Calculated properties

[r2SCAN meta-GGA] orthorhombic CuLi2I3 (Cmc21): shear modulus = 8 GPa, Young modulus = 20 GPa
[DFT (PBEsol)] rhombohedral Zn4Ni3Ti (R-3m): shear modulus = 35 GPa, Young modulus = 97 GPa
[r2SCAN+rVV10] hexagonal ordered GaSe0.75S0.25 (P63mc): shear modulus = 20 GPa, Young modulus = 51 GPa
[r2SCAN+rVV10] rhombohedral AgCSO3F3 (R-3): shear modulus = 6 GPa, Young modulus = 16 GPa
[r2SCAN meta-GGA] monoclinic MoNb2TiC4 (P21/m): shear modulus = 210 GPa, Young modulus = 512 GPa
[r2SCAN meta-GGA] tetragonal UPd2Se4 (I41/a): shear modulus = 19 GPa, Young modulus = 52 GPa
[r2SCAN+rVV10] MgCdZn2S4 (I-4): shear modulus = 25 GPa, Young modulus = 67 GPa
[r2SCAN meta-GGA] hexagonal BeV2Ta3Si3 (P63/mcm): shear modulus = 138 GPa, Young modulus = 341 GPa